First-principles data

DFT (PBE) predicts that orthorhombic ordered Si0.5Ge0.5(100) in Pnma, orthorhombic (hydrogen-terminated film, 13.1 Å thick) has a valence band maximum below the vacuum level of 4.37 eV.

DFT-LDA predicts that a 2D sheet of monoclinic BiSbS3 in Cm, monoclinic (2-layer slab) (remark: doubtful) has a valence band maximum below the vacuum level of 6.29 eV.

DFT-LDA gives the (11-20) facet of rhombohedral indium scandium oxide (InScO3) in R3c, rhombohedral (d_slab = 5.5 Å) a valence band maximum below the vacuum level of 6.74 eV.

DFT (PBEsol) gives the (10-10) surface of Cd3Hg3S3TeSe2 in P31m (19.3 Å film) a valence band maximum below the vacuum level of 5.42 eV.

DFT (PBE) predicts that the (010) facet of monoclinic sodium scandium chloride (Na3ScCl6) in P2_1/c, monoclinic (d_slab = 14.4 Å) has a valence band maximum below the vacuum level of 7.11 eV.

DFT-LDA gives the (11-20) surface of Mg3SSe2 in P3m1 (6.2 Å film) a valence band maximum below the vacuum level of 6.09 eV.

hybrid DFT (HSE06) predicts that tetragonal SnSi2Ge3(100) in I-4m2, tetragonal (hydrogen-terminated film, 6.1 Å thick) has a valence band maximum below the vacuum level of 4.87 eV.

SCAN gives a 2D sheet of trigonal WSSe in P-3m1, trigonal (2-layer slab) a valence band maximum below the vacuum level of 5.88 eV.